Computed values

Task: estimate the r2SCAN molecular dynamics result for one impact of a neutral 25 eV Ar atom on β-Si3N4(0001) with 6.0 Si-H and 6.0 NH per nm² (incident along the normal, on a line that passes 0.10 Å from H 0.6 Å above the top and 0.53 Å from N 0.2 Å below the top, slab at 0 K, depths below the host's highest atom, negative above it) (remark: one trajectory, not a mean).
Answer: slab kinetic energy at 42.2 fs 6.67 eV, slab kinetic energy at 63.5 fs 6.47 eV, slab kinetic energy at 101.6 fs 6.97 eV, slab kinetic energy at 130.4 fs 7.88 eV, slab kinetic energy at 143.7 fs 7.65 eV and slab kinetic energy at 170.3 fs 6.22 eV

Task: estimate the r2SCAN on HSE06 geometries result for La on Al's site next to Si on Al's site in α-Al2O3 in R-3c (charge 0, spin 1/2, about C1 symmetry, nucleus: O with 1 Si at 1.71 Å, 2 Al at 1.83 to 1.93 Å and 1 La at 2.55 Å, 1.71 Å from the atom with the most spin) (remark: this charge is never the stable one).
Answer: net unpaired spin inside the atomic Voronoi polyhedron 0.081 electrons

Task: estimate the HSE06 result for manganese incorporated on the aluminum sublattice in monoclinic Al7BN8 in Cm (ordered compound, not a random alloy, Wyckoff site 4b, 4 × N at d_avg = 1.90 Å) (remark: this method missed its lab check on levels).
Answer: free-to-bound emission linewidth at 300 K (electron capture in charge state 0) 0.68 eV

Q: What does DD-r2SCAN give for the calcium–tungsten complex (Ca_Hf–W_Hf) in m-HfO2 (lowest-energy configuration for each charge state) (remark: the supercell may bias an open shell's anisotropy; not checked against measurements)?
A: The lowest eigenvalue of the elastic dipole tensor in charge state -1, with the Fermi level at the VBM (positive for lattice expansion) is 1.2 eV, the elastic dipole tensor, middle principal component, q = -1, E_F at VBM, positive if the defect expands the lattice is 2.6 eV and the maximum eigenvalue of the elastic dipole tensor P_ij for q = -1 and E_F = E_VBM (positive = expansive) is 7.9 eV.

Task: estimate the PBEsol ΔSCF on r2SCAN+rVV10 geometries result for an N atom (bonded to 2 N, and to Zr of the surface) of intact adsorbed benzotriazole on hydroxyl-covered monoclinic ZrO2(-111) with a bridging OH density of 4.5 × 10¹⁴ cm⁻² (at a coverage of 0.75/nm²) (remark: its lab check passed, but had no case like this; at best metastable, as a reacted form is lower; a bond of the surface opens).
Answer: E_B(N 1s) (adsorbate-free surface E_vac = 0, calibrated to one experimental line) 405.66 eV

Q: What does G0W0@ωB97X-D3(BJ)//ωB97X-D3(BJ) give for gaseous MoCl(CO)3 (name: tricarbonylchloromolybdenum) (remark: not checked against measurements)?
A: The vertical ionization energy from occupied level 1 (counted from the HOMO, degenerate levels as one) is 8.6 eV, the vertical ionization energy from occupied level 2 (counted from the HOMO, degenerate levels as one) is 8.9 eV, the vertical ionization energy from occupied level 3 (counted from the HOMO, degenerate levels as one) is 9.0 eV, the vertical ionization energy from occupied level 4 (counted from the HOMO, degenerate levels as one) is 9.2 eV, the vertical ionization energy from occupied level 5 (counted from the HOMO, degenerate levels as one) is 11.7 eV and the vertical ionization energy from occupied level 6 (counted from the HOMO, degenerate levels as one) is 11.9 eV.

Q: What does r2SCAN+rVV10 give for a lone Fe adatom at a square-microfaceted A step on Ag(111)?
A: The d_NN(Ag) at the step foot is 2.60 Å, the Bader charge at the step's foot is 0.41 e and the absolute Hirshfeld spin magnetic moment at the base of the step is 3.36 μB.

Task: estimate the ωB97M-V/C-PCM//B3LYP-D4 result for aqueous-phase scission of the silicon–oxygen bond in Si(OH)3-OSiH3 (a molecular model for SiO2) by H3PO4 (1 M etchant, 6 more waters treated explicitly, associative channel) (remark: this method missed its lab check; in ωB97M-V/SMD it lies below a neighboring minimum, so is no barrier from that side).
Answer: TS2 free energy referenced to the free reactants (H-transfer step, T = 25 °C) 66.9 kJ mol⁻¹

Task: estimate the HSE06-D3(BJ)//r2SCAN+rVV10 result for the etch step (*Ge)GeBr3 + H2O(g) → *GeH + GeBr3(OH)(g) (H2O breaking the last Ge-Ge back bond) on H/Ge(111) at a coverage of one H on every top-layer Ge atom (1.25 nm² supercell) (remark: r2SCAN+rVV10 missed its lab check on barriers; a barrierless path may exist; a lower path may exist; its electronic state is in doubt).
Answer: forward barrier from the adsorbed state 2.48 eV, E(TS) − E(separated reactants) 2.24 eV, reverse activation barrier with respect to the adsorbed final state 1.59 eV and overall energy barrier (largest increase from any state to a subsequent one, including desorption) 2.48 eV

Task: estimate the PBE0-D3(BJ)/SMD//B3LYP-D4 result for the aqueous cleavage of the Zr-O bond of ZrF3-OSi(OH)3 (a cluster model of a silicate of Zr) by HF with H3O⁺ (3 further explicit waters, etchant at 1 mol/L, its parts already together, a path on which the metal first binds the new group) (remark: this method missed its lab check; in ωB97M-V/SMD it lies below a neighboring minimum, so is no barrier from that side; includes the metal's uptake of water; the metal may hold too few waters; forms with a further bridge, which can be much lower, were left out).
Answer: TS2 free energy referenced to the free reactants (H-transfer step, T = 25 °C) -3.3 kJ mol⁻¹

Task: estimate the RPBE//r2SCAN+rVV10 result for the reaction I* + H* → HI(g) (recombinative desorption) at the two atoms of one dimer (Ge-I and Sn-H) on otherwise clean Ge(001)-2×1 (2.56 nm² cell) (remark: not checked against measurements).
Answer: reaction energy to the separated products 1.14 eV, energy change of reaction up to the adsorbed products 1.12 eV and energy required to desorb the gaseous product 0.02 eV

Q: What does PBEsol on rescaled r2SCAN geometries give for a freestanding 0.71-nm-thick (111)-oriented thin film of cubic Al3Sc in Pm-3m (3 layers of atoms, upper face decorated with ordered fluorine adatoms (3.5 nm⁻²), J ∥ [10-1], T = 300 K) (remark: not checked against measurements; very sensitive to the Fermi level)?
A: The electrical conductivity normalized to the bulk value for the same constant relaxation time is 0.226.

Task: estimate the DD-PBE0 + transition-state theory with r2SCAN prefactors result for interstitial H in amorphous In2O3 (180-atom sample no. 5) (remark: a learned potential made the glass; the activation energy is too high, to judge by measurements).
Answer: log10 of the Arrhenius prefactor of the diffusivity in cm²/s for charge +1 between 100 and 400 °C -1.2

Task: estimate the PBEsol ΔSCF on r2SCAN geometries result for the hafnium–lithium complex (Hf_Ga–Li_Ga) in beta-Ga2O3 (charge -1, on the Ga site with 6 O at 1.94 to 2.07 Å, atom: Hf with 6 O at 1.94 to 2.24 Å, part of the defect) (remark: such values missed their lab check, which had only other elements; the frozen core may make Hf's shifts 10 to 20% too large).
Answer: ΔE_B(Hf 4f) relative to Hf_Ga (q = +1) -1.05 eV

Task: estimate the rev-vdW-DF2 result for the elementary step HCOOH(ads) → HCOO(ads) + H(ads) on Mo(110) at a toluene precoverage of 1.1 nm⁻² (1.75 nm² surface supercell) (remark: this method missed its lab check on clean surfaces' barriers; the clean surface's cell may differ in width).
Answer: E_TS(covered) − E_TS(clean), both relative to the gas phase -0.06 eV

Q: What does RPBE//rev-vdW-DF2 give for atomic Cl adsorbed on Al-terminated Al3Ti(110) precovered with 5.7 Al(CH3) per nm² (1.4 nm² cell) (remark: the same calculation in rev-vdW-DF2 missed its lab check on clean surfaces; an adsorbed state may be short-lived; the layer has a lower arrangement that the search missed; the search may have missed a lower arrangement of the layer)?
A: The ΔE_ads (negative for stable adsorption) is -3.22 eV and the coverage-induced change in adsorption energy from the clean surface (positive if weaker) is 0.12 eV.

Task: estimate the LAK on r2SCAN geometries result for Pmc21 MgZnO2 doped with 1.3×10^21 cm^-3 Sb on Mg sites (6.25% substitution) (ordered alloy host, neutral dopants in a periodic supercell, lattice fixed at undoped r2SCAN values, C_s site, without spin-orbit coupling) (remark: the same calculation in HSE06 missed its lab check; another form is close in energy, and other methods may prefer it; the Fermi level is uncertain).
Answer: Fermi energy E_F above the valence-band maximum (VBM) 3.882 eV and energy upshift ΔE of the fundamental absorption edge 1.040 eV

Task: estimate the r²SCAN result for tetragonal Al3Nb in I4/mmm (D022 structure, uniaxial tension along [100] at a constant hydrostatic pressure of 8 GPa, all other stress components relaxed, stress and strain measured from the hydrostatic state) (remark: past the first instability in r2SCAN).
Answer: min. phonon freq. (15% tensile strain, small-supercell q-points, excl. Γ acoustic modes, imaginary if < 0) -1.59 THz

Task: estimate the PBEsol on HSE06 geometries result for an O vacancy (charge 0; at the interface; nearest its centre are O at 1.4 Å, Al at 1.8 Å and Ga at 1.9 Å) in a stack of Al2O3 on cation-terminated In0.5Ga0.5As(001) (remark: atoms' shifts narrowly missed their lab check; one small model of the interface; the alloy is an ordered stand-in; includes a wider rearrangement of the stack; its carriers may lie in a trap of the stack's own; atoms move off their sites).
Answer: initial-state O 1s BE with the defect minus that without it, for one atom 1.4 Å from the defect center 0.83 eV, initial-state Al 2p BE with the defect minus that without it, for one atom 1.8 Å from the defect center 0.60 eV, initial-state Ga 2p BE with the defect minus that without it, for one atom 1.9 Å from the defect center -0.11 eV, initial-state O 1s BE with the defect minus that without it, for one atom 2.3 Å from the defect center 0.99 eV, initial-state In 3d BE with the defect minus that without it, for one atom 3.1 Å from the defect center 0.26 eV and initial-state O 1s BE with the defect minus that without it, for one atom 3.2 Å from the defect center 0.49 eV

Q: What does HISS give for cobalt incorporated on the magnesium sublattice in MgO (overall spin moment 3 μB when the defect charge is 0, 2 μB when it is -1) (remark: such barriers missed their lab check, and real ones can be far lower)?
A: The ΔE_b for electron capture, q = 0 (classical, from potential energy curves along the configuration coordinate) is 0.14 eV and the activation barrier for capture of an electron at charge 0, Marcus model is 0.13 eV.

Q: What does r²SCAN give for a Ga atom (bonded to 4 O at 1.81 to 1.88 Å) (the lower in coupling of 2 such) in amorphous gallium-zinc oxide (1:5 Ga:Zn) (quenched sample no. 5, free of defects) (remark: such values missed their lab check; a learned potential made the glass)?
A: The ⁷¹Ga quadrupole coupling constant (C_Q) is -12.4 MHz and the asymmetry parameter η of the electric field gradient tensor is 0.35.

Q: What does HSE06 give for an O vacancy near the amorphous SiO2/β-Ga2O3(-201) interface (1.5 Å into the amorphous SiO2 from interface 1, total charge +1, reaction: among the atoms of Si-H-Si, a step that breaks Ga-O, O-Si and Si-H and forms Ga-O, Ga-O and O-H) (remark: one path at one site in one model; a more direct path may be much lower; may include a change elsewhere in the stack; not checked against measurements)?
A: The forward reaction barrier is 3.05 eV and the back-reaction barrier, E_b,rev is 1.62 eV.

Task: estimate the r²SCAN result for vacancy-mediated molybdenum diffusion in cubic Ni3Si in Pm-3m (occupying the Ni lattice site, associated with a missing Ni atom) (remark: not checked against measurements; an upper bound; activation energies built on it missed their lab check).
Answer: migration barrier in all three dimensions 1.14 eV and peak energy of the highest impurity–vacancy exchange step, measured from the most strongly bound impurity–vacancy pair 0.70 eV

Task: estimate the PBEsol on rescaled r2SCAN geometries result for a freestanding 5.08-nm-thick (110)-oriented thin film of cubic AlIr in Pm-3m (24-layer slab at 300 K, current in the [1-10] direction) (remark: not checked against measurements).
Answer: ballistic conductance divided by width (G_b/W) 17.5 G₀/nm, Sharvin conductance per unit area 0.267 ×10¹⁵ S/m², Sharvin conductance per unit area relative to the bulk value 0.832 and electrical conductivity normalized to the bulk value for the same constant relaxation time 0.641